Simulation summary

According to HSE06-D3(BJ)//r2SCAN+rVV10, the reaction O-H* + Hf(MeCp)2Me2 → O-Hf(MeCp)Me2* + MeCpH (Hf(MeCp)2Me2 = dimethylbis(methylcyclopentadienyl)hafnium) at a full inhibitor layer of aniline (bound by aniline + OH* → C6H6N* + H2O; 4.2 per nm²) on a-HfO2 with an OH site density of 6.7 sites/nm² (surface cell area 1.19 nm²) (remark: not checked against measurements; crowded by its periodic images; from a constrained structure, not a true saddle; one patch of a glass that a learned potential made) has an activation barrier relative to the adsorbed state of 6.77 eV. According to r2SCAN+rVV10, a shorted FeCAP made of (111)-oriented Pca21 Hf0.5Zr0.5O2 and Ru(0001) electrodes (6 cation planes thick, ordered alloy, at +1% biaxial strain, hcp Ru strained to fit the film, abrupt single-domain model, polarization counted from cubic fluorite, planes counted from the interface that the polarization points away from) (remark: not checked against measurements) has a plane-resolved DOS at E = EF in cation plane no. 1 of 0.099 per eV per cation, a plane-resolved DOS at E = EF in cation plane no. 2 of 0.0059 per eV per cation, a plane-resolved DOS at E = EF in cation plane no. 3 of 0.00028 per eV per cation, a plane-resolved DOS at E = EF in cation plane no. 4 of 0.00037 per eV per cation, a plane-resolved DOS at E = EF in cation plane no. 5 of 0.0068 per eV per cation and a plane-resolved DOS at E = EF in cation plane no. 6 of 0.13 per eV per cation. According to PBE0-D3(BJ)//ωB97X-D3(BJ), the gas-phase electron-impact dissociative ionization ZrCl4(NH3) + e⁻ → NH3⁺ + ZrCl4 + 2e⁻ (remark: not checked against measurements) has a thermodynamic energy threshold E_thr at 0 K of 10.94 eV. At the DFT-r2SCAN level, a Zn atom (bonded to 3 O; to 4 O without the defect; 2.30 Å from the defect) at an O vacancy (charge 0; the missing O was bonded to 1 In, 1 Ga and 1 Zn; nearest metals Ga at 1.5 Å, In at 1.7 Å, Zn at 2.3 Å, In at 3.2 Å and Zn at 3.4 Å) in amorphous In-Ga-Zn oxide (In:Ga:Zn = 4:2:3) (remark: such values missed their lab check; a learned potential made the glass) shows a nuclear quadrupole coupling constant C_Q of ⁶⁷Zn of 48.4 MHz and a quadrupolar asymmetry of 0.11. At the DFT-r2SCAN level, non-polar orthorhombic (Pbcn) HfO2 with Sc on 6.25% of the cation sites, compensating vacancies on 1.56% of the O sites and uncompensated vacancies on 3.12% of the O sites (zero external stress, random alloy modelled by one Hf30Sc2O61 SQS) (remark: not checked against measurements) shows a shortest lattice parameter of the pseudocubic cell of 4.905 angstrom, an intermediate pseudocubic lattice parameter of 5.216 angstrom and a longest pseudocubic lattice parameter of 5.711 angstrom. At the RPBE//r2SCAN+rVV10 level, the etch step Cl2(g) → Cl (held as an anion, near the surface but with no covalent bond to it) + Cl (on a further Si and a further Si), with the surface's Si-Si parted (the first reaction of Cl2 near the Si-Si back bond of (*Si)SiCl3; once the site has reacted with 2 Cl2) on dimer-reconstructed Si(100)-(2×1) surface with each dimer atom capped by one Cl (1.18 nm² supercell) (remark: not checked against measurements; includes the strain of a crowded layer) shows an initial-state adsorption energy E_ads (negative values indicate binding) of 0.14 eV and a ΔE from the separated reactants to the product of 1.39 eV. At the PBE0-D3(BJ) level, gaseous AsMe2(nPr) shows a μ of 0.95 D, a HOMO energy level of -6.48 eV, a calculated HOMO/LUMO gap, ΔEH-L of 6.32 eV, an E_ZPE of 441.0 kJ mol⁻¹, an entropy at 298 K and standard pressure of 407 J/(mol K) and a harmonic ν̃ of the most intense IR band of 3116 cm⁻¹. According to HSE06 on r2SCAN geometries, a Zn atom (bonded to 4 O; 3.57 Å from the defect) at an O vacancy (charge 0; the missing O was bonded to 1 Ga and 2 Zn; nearest metals Zn at 1.8 Å, Zn at 2.4 Å, Ga at 3.5 Å, Zn at 3.6 Å and Zn at 3.6 Å) in InGaZnO4 with an amorphous structure (remark: such values missed their lab check; a learned potential made the glass; it may ionize in a larger cell; includes a lasting rearrangement of the glass) has a nuclear quadrupole coupling constant C_Q of ⁶⁷Zn of 25.5 MHz. At the rev-vdW-DF2//r2SCAN+rVV10 level, the etch step CCl4(g) → CCl3 (near the surface, with no covalent bond to it) + Cl (on 3 Mo) (CCl4 breaking its C-Cl bond) on monolayer MoS2, with one top S in 16 missing (1.40 nm² supercell) (remark: not checked against measurements; the path was followed in a higher electronic state) shows a ΔE from the separated reactants to the product of -0.52 eV. At the LAK on r2SCAN geometries level, ZnO (P63mc) with F on 2.78% of the O sites (1.2×10²¹ cm⁻³) (periodic array of neutral dopants, at the undoped r2SCAN lattice, no spin-orbit coupling) (remark: the same calculation in HSE06 missed its lab check) shows a calculated band gap change of the undoped host at the same electron concentration in a jellium background of -0.009 eV, an absorption-edge upshift ΔE (undoped host + jellium, same electron concentration n) of 1.313 eV, an optical mass of the pristine host at the same free-electron density with compensating jellium of 0.469 m₀ and an unscreened plasma frequency of the undoped host with the same number of electrons in a jellium background of 1.86 eV. According to PBE0-D3(BJ) on r2SCAN+rVV10 geometries, the reaction Si-O + H2 → Si-H + H-O of one molecule with one Si-O bond in amorphous-phase SiO2 (breaking one 1.62 Å bond, chosen for its low saddle-point energy, between an attacked Si with 4 O ligands and a leaving O linking 2 Si at an angle of 132°) (remark: a learned potential made the glass) has a calculated HOMO–LUMO gap at Γ of the initial molecule-free cell of 8.30 eV, a calculated reactant-state energy gap of the cell at the Gamma point (molecule alongside) of 8.36 eV, a calculated zone-centre energy gap of the cell at the reaction's saddle point of 7.96 eV and a calculated supercell band gap at Γ in the product state of 8.20 eV. At the r2SCAN+rVV10 level, a PtS2 monolayer on a polar single-layer CuInP2S6 substrate (√3×√3/1×1 supercell, twist angle 30°, polar layer strained to match, its polarization pointing away from PtS2, which is on its Cu-free side) (remark: not checked against measurements) shows an interlayer binding energy of 16.78 meV Å⁻², a vertical distance between the nearest atomic planes of adjacent layers of 3.080 angstrom, an electrostatic potential difference (top vacuum minus bottom vacuum) of -0.658 V and an electron transfer to PtS2 from the polar layer of 5.51 ×10¹² cm⁻². At the CCSD(T)//ωB97X-D3(BJ) level, the gas-phase electron-impact dissociative ionization e + CHFBr2 → CHFBr⁺ + Br + 2e shows a thermodynamic energy threshold E_thr at 0 K of 11.04 eV. According to ωB97M-V/SMD//B3LYP-D4, the aqueous SiF3-OSiH3 + H2SO4 reaction (Si–O cleavage, SiO2 cluster model) (3 extra explicit H2O, [preassociated etchant] = 1 M, associative mechanism) (remark: this method missed its lab check) has an electronic part (gas phase) of the Gibbs activation barrier at 25 °C of -29.7 kJ mol⁻¹, an implicit solvation term in ΔG‡ (25 °C) of 33.2 kJ mol⁻¹, a ΔZPVE term in ΔG‡ (25 °C) of 6.0 kJ mol⁻¹, a thermal enthalpy term ΔH‡_therm of the Gibbs energy of activation at 25 °C of -0.3 kJ mol⁻¹ and an entropic contribution (−TΔS‡) to the Gibbs free energy of activation at 25 °C of 56.5 kJ mol⁻¹. According to PBE0-D3(BJ)//ωB97X-D3(BJ), the gas-phase ion-pair formation e⁻ + VOF3 → VOF2⁺ + F⁻ + e⁻ (remark: not checked against measurements) has a thermodynamic energy threshold E_thr at 0 K of 11.99 eV. According to r2SCAN with semicore states, an O atom (bonded to 1 In and 2 Ga at 1.80 to 2.19 Å) in a-In–Ga–Zn–O with cation ratio In:Ga:Zn = 2:2:1 (non-defective cell, melt-quench realization 5) (remark: such values missed their lab check; a learned potential made the glass) has a ¹⁷O quadrupolar coupling constant C_Q of 5.12 MHz. According to r2SCAN with HSE06 band edges, interstitial Li in ZrO2 in P42/nmc (remark: a lower state may be missing; a further charge may be stable) has a highest stable defect charge state of 1 e and a lower end of the stable charge-state range of 0.00 e. According to r2SCAN+rVV10, GaCl3 on H-terminated Si0.5Ge0.5(100)-(2×1), with one H per dimer atom (associative (non-dissociative) adsorption at 0.82 nm⁻²) (remark: not checked against measurements; one random arrangement of the alloy; counts from the monomer, though the vapour can be largely dimers; at best metastable, as a reacted form is lower in r2SCAN+rVV10) has an adsorption energy, negative when adsorption is favourable of -0.77 eV. At the r2SCAN-D4//ωB97X-D3(BJ) level, gaseous IrCp(py) (name: (cyclopentadienyl)(pyridine)iridium) (remark: not checked against measurements) shows a vertical IE of 7.23 eV and an adiabatic ionisation energy to the rearranged cation of 6.64 eV. According to r2SCAN+rVV10, a surface Al atom (bonded to 6 Al, and to Cl of the adsorbate; 0.3 Å above the adsorbate-free surface's top heavy atom) beside the adsorbed product of the step HfCl4 → HfCl3* + Cl* on clean Al(111) (at a coverage of 0.91/nm²) (remark: the product may have lower forms) has a shortest Al–Al bond of 2.85 angstrom, a longest Al–Al bond length of 2.86 angstrom and a d(Al–Cl_ads) of 2.18 angstrom. At the optB88-vdW//r2SCAN+rVV10 level, an inhibitor layer of 1-octanethiol (bound by OctSH → C8H17S* + ½ H2) on clean W(110) (surface cell area 1.48 nm²) (remark: r2SCAN+rVV10 missed its lab check on layers' densities and losses) shows a reaction energy per added molecule from 4 to 4.7 per nm² of -2.17 eV, a reaction energy per added molecule from 4.7 to 5.4 per nm² of -2.60 eV, a reaction energy per added molecule from 5.4 to 6.1 per nm² of -3.57 eV and a reaction energy per added molecule from 6.1 to 6.7 per nm² of 1.75 eV. At the RPBE//rev-vdW-DF2 level, the reaction Mo(N(CH3)2)4(g) + 8 SiHCl3(g) → MoSi2(s) + 6 SiCl4(g) + 4 CH3NCH2(g) + 6 H2(g) (remark: this method missed its lab check, putting depositions too far uphill) shows a ΔE_elec of reaction of 1.57 eV, a free energy change of the reaction at 200 °C, 1 bar of each gas of -3.13 eV, a free energy change of the reaction at 300 °C, 1 bar of each gas of -3.94 eV and a free energy change of the reaction at 400 °C, 1 bar of each gas of -4.75 eV. At the scalar-relativistic MP2 level, a neutral Pd atom interacting with a neutral W atom in vacuum (lowest electronic state found, relative to the separated-atom limit) (remark: not checked against measurements) shows an interaction potential at an internuclear distance of 0.4 Å of 7668.9 eV, an interaction potential at an internuclear distance of 0.45 Å of 5301.9 eV, an interaction potential at an internuclear distance of 0.5 Å of 3737.0 eV, an interaction potential at an internuclear distance of 0.6 Å of 2005.3 eV, an interaction potential at an internuclear distance of 0.7 Å of 1142.8 eV and an interaction potential at an internuclear distance of 0.8 Å of 663.1 eV. At the DD-PBE0 level, H_i in a-In-Zn-O (In:Zn = 2:1) (avg. over sites) (remark: a learned potential made the glass; not checked against measurements; in r2SCAN it would probably ionise first at some sites; a larger cell would probably lower r2SCAN's barrier at some sites) shows a minimum single-hop migration barrier of H among metal sites, q = -1 of 0.98 eV.